Calculated properties

1. Pu3YBa4O12 (space group Im-3m): HSE06 hybrid DFT calculated energy gap 1.07 eV
2. V2ScSr3O9 (space group P-3m1): HSE06 hybrid DFT calculated energy gap 0.82 eV
3. Ir3Ti5 (space group P4/mmm): r2SCAN meta-GGA calculated energy gap 0.00 eV
4. La2CoCuAg (space group P21/m): r2SCAN meta-GGA calculated energy gap 0.00 eV
5. CdHgKF6 (space group P312): r2SCAN meta-GGA calculated energy gap 0.00 eV
6. SnSr2Cs3Br9 (space group P-3m1): HSE06 hybrid DFT calculated energy gap 4.11 eV
7. Fe2Ba2LiN3 (space group C2/c): HSE06 hybrid DFT calculated energy gap 1.49 eV
8. Y2MnSbO7 (space group Imma): HSE06 hybrid DFT calculated energy gap 1.79 eV
9. Bi4La2O9 (space group C2): GW (G0W0@r2SCAN) calculated energy gap 2.76 eV
10. Ru2Y2Si (space group C2/c): r2SCAN meta-GGA calculated energy gap 0.00 eV
11. Zn2RbCsSb2 (space group P-3m1): HSE06 hybrid DFT calculated energy gap 1.24 eV
12. Hg3SnSe2F6 (space group P-3m1): HSE06 hybrid DFT calculated energy gap 3.50 eV
13. CdMgEuP2 (space group P3m1): HSE06 hybrid DFT calculated energy gap 1.05 eV
14. Sc2MgI6 (space group C2/m): r2SCAN+rVV10 calculated energy gap 0.17 eV
15. AuAg4Sr (space group F-43m): r2SCAN meta-GGA calculated energy gap 0.00 eV
16. FeGd6Cl10 (space group P-1): HSE06 hybrid DFT calculated energy gap 0.99 eV
17. NaOCN (sodium cyanate) (space group R3m): HSE06 hybrid DFT calculated energy gap 5.96 eV
18. MnH2Te2 (space group C2/m): HSE06 hybrid DFT calculated energy gap 0.00 eV
19. BaP3 (space group C2/m): HSE06 hybrid DFT calculated energy gap 0.95 eV
20. InZn5Pd6 (space group Cmmm): r2SCAN meta-GGA calculated energy gap 0.00 eV
21. TlCu2ZrF8 (space group C2/m): r2SCAN meta-GGA calculated energy gap 0.00 eV
22. GaOF (space group P41212): HSE06 hybrid DFT calculated energy gap 5.07 eV
23. Ba2CaGaTe5 (space group Cmc21): HSE06 hybrid DFT calculated energy gap 0.55 eV
24. Sr6SbP3 (space group P21/m): HSE06 hybrid DFT calculated energy gap 1.30 eV